DFT results

crystal; space group; functional; heat of formation [eV per atom]
Pt2MgGa; P4/mmm; TM; -0.71
Ca3La3AlGa2Si3; C2, no. 5; DFT-PBEsol; -0.60
TiCoAl2; P4/mmm, no. 123; DFT-r2SCAN; -0.39
Hf3Al4B2; R32; RPA@r2SCAN; -0.20